Crystal & Symmetry & Case & Theory & Remark & Result \\
\hline
alpha-LiNH$_2$ & - & - & r2SCAN & - & maximum phonon frequency 3510 cm^-1; mean phonon frequency 996 cm^-1; Θ$_D$ from the first moment of the phonon DOS 1911 K; largest gap in the phonon spectrum 1832 cm^-1; zero-point vibrational energy (ZPVE) 185.2 meV/atom; specific heat at constant volume at 298 K 2.43 J g⁻¹ K⁻¹ \\
La$_2$GaN$_3$ & C2/c & - & r2SCAN & without LO-TO splitting & maximum zone-center phonon frequency (no LO-TO splitting) 791 cm^-1 \\
rhombohedral AlF$_3$ & - & - & r2SCAN & - & Al phonon band center 466 cm^-1; F phonon band center 363 cm^-1 \\
C$_{10}$H$_{14}$CdN$_4$O$_4$ & P$\bar{1}$ & - & r2SCAN+rVV10 & - & Cd phonon band center 116 cm^-1; C phonon band center 843 cm^-1; O phonon band center 477 cm^-1; N phonon band center 756 cm^-1; H phonon band center 1638 cm^-1 \\
AgMg$_2$AlTe$_4$ & I$\bar{4}$2m & electron transport & r2SCAN with spin–orbit coupling & - & maximum PF/τ at room temperature 13 ×10¹⁰ W/(m K² s); maximum PF/τ at 600 K 38 ×10¹⁰ W/(m K² s); maximum PF/τ at 900 K 58 ×10¹⁰ W/(m K² s) \\
PtSr$_2$SbO$_6$ & C2/m, No. 12 & evaluated at temperature T = 300 K & r2SCAN & - & median mean free path of heat-carrying phonons 35 nm; median heat-carrier speed 2.9 km/s; median phonon lifetime (heat-carrying modes) 11 ps \\
LiBaP & P6$_3$/mmc & T = 300 K & r2SCAN+rVV10 & - & lattice thermal conductivity along the a axis 3.6 W/(m K); lattice thermal conductivity κ$_l$ in the b direction 3.6 W/(m K); LTC along the c-axis 3.2 W/(m K) \\
half-Heusler HfPdSn & F-43m & at 300 K & r2SCAN & - & upper cut-off frequency enclosing 50% of the integrated spectral thermal conductivity κ(ω) for 100 nm grains 87 cm^-1; upper cut-off frequency enclosing 90% of the integrated spectral thermal conductivity κ(ω) for 100 nm grains 144 cm^-1 \\